Task: estimate the optB88-vdW result for B19 WIr [Pmma].
Answer: DOS within ~0.2 eV of EF 0.648 states/eV per atom, average vF 5.691 10⁵ m/s, Voigt–Reuss–Hill shear modulus 182.7 GPa, polycrystalline Young's modulus (Hill) 463.6 GPa, νH 0.269 and polycrystalline longitudinal sound velocity 5.310 km s⁻¹

Task: estimate the HSE result for orthorhombic PdNiCuIn [Pmmm].
Answer: polycrystalline transverse sound velocity 2.422 km s⁻¹ and Debye temperature ΘD from the average sound velocity 332.9 K

Q: What does MACE-MPA-0 (machine-learned potential) give for AlB2-type NbB2 [P6/mmm] (+3.6% biaxial strain in the (10-10) plane)?
A: The ΔE vs. the undeformed cell is 42.79 meV/atom and the mean biaxial stress (tension positive) is 19.49 GPa.

Q: What does HSE06+D3 give for trigonal Sb2Te3 [P-3m1] (+3% uniaxial strain along [1-100])?
A: The lattice parameter along the a axis is 4.331 angstrom, the lattice parameter c is 10.48 angstrom, the crystallographic density Dx is 6.221 g/cm^3, the average nearest-neighbour interatomic distance is 3.013 angstrom, the shortest bond length from Te to its first coordination sphere is 2.978 angstrom and the largest Te–ligand distance in the first coordination shell is 3.156 angstrom.
Experimentally, unstrained Sb2Te3 (tetradymite, R-3m) has a density of 6.44 g/cm³.